Simulation summary

Y2NiZn (No. 11), +1.6% uniaxial strain along [001], other dimensions held; DFT (r2SCAN); D(E) averaged from about 0.2 eV below to about 0.2 eV above EF 0.862 states/eV per atom; strain energy 1.003 meV/atom; uniaxial stress (+ tensile, − compressive) 1.059 GPa